[PBEsol] Tc2Al (110) surface [I4/mmm, tetragonal]: surface energy γ = 2.71 J/m^2
[r2SCAN] Sc6GeSe5 (10-1) surface [C2/m, monoclinic]: surface energy γ = 0.60 J/m^2
[r²SCAN+rVV10] MgZn2Se3 (010) surface [Cc, monoclinic]: surface energy γ = 0.57 J/m^2
[r2SCAN] ScNbP (210) surface [Pnma, orthorhombic]: surface energy γ = 1.84 J/m^2
[r2SCAN] Ti3TaC4 (100) surface [Pm-3m, cubic]: surface energy γ = 1.75 J/m^2
[r2SCAN] Ho2AgO4 (311) surface [Cmce, orthorhombic]: surface energy γ = 1.08 J/m^2
[r2SCAN] Lu4Ni2C5 (120) surface [Pmm2, orthorhombic], spin-paired calculation: surface energy γ = 1.94 J/m^2
[r2SCAN] Re7Ni9 (110) surface [I4/mmm, tetragonal]: surface energy γ = 2.87 J/m^2
[r2SCAN] LiMg3Ga3 (001) surface [Cmcm, orthorhombic]: surface energy γ = 0.64 J/m^2
[r2SCAN] holmium aluminate perovskite (120) surface: surface energy γ = 1.90 J/m^2
[r²SCAN+rVV10] TiZnAl2 (212) surface [P4/mmm, tetragonal]: surface energy γ = 2.00 J/m^2
[r²SCAN+rVV10] SrZnBi2 (021) surface [Cmcm, orthorhombic]: surface energy γ = 0.39 J/m^2
[r2SCAN] Lu2ZrO5 (10-1) surface [C2/c, monoclinic] (remark: may be polar): surface energy γ = 1.95 J/m^2
[r2SCAN] Ti4SiC2 [Cmcm], (010) surface: surface energy γ = 2.31 J/m^2
[r2SCAN] Ga2BP3O12 (10-11) surface [P63/m, hexagonal] (remark: perhaps lowered by a distortion): surface energy γ = 0.77 J/m^2
[r2SCAN] HoScOs (0001) surface [P-62m, hexagonal]: surface energy γ = 1.43 J/m^2
[r²SCAN+rVV10] AgZn2InTe4 (001) surface [I-42m, tetragonal]: surface energy γ = 0.47 J/m^2
[r2SCAN] Ag2CdGeSe4 (100) surface [Pna21, orthorhombic]: surface energy γ = 0.20 J/m^2
[r2SCAN] Re3Ni4 (001) surface [I4/mmm, tetragonal], spin-paired calculation: surface energy γ = 2.46 J/m^2
[r2SCAN] A15 triniobium tin (111) surface: surface energy γ = 2.06 J/m^2
[r2SCAN] ZnInAlTe4 (110) surface [I-4, tetragonal] (remark: may be polar): surface energy γ = 0.45 J/m^2
[r2SCAN] Pd4Au3 (017) surface [Immm, orthorhombic]: surface energy γ = 1.28 J/m^2
[r2SCAN] CsRb2LuTe3 (001) surface [C2/m, monoclinic]: surface energy γ = 0.21 J/m^2
[r2SCAN] HfMn3 [P3m1], (01-11) surface: surface energy γ = 2.09 J/m^2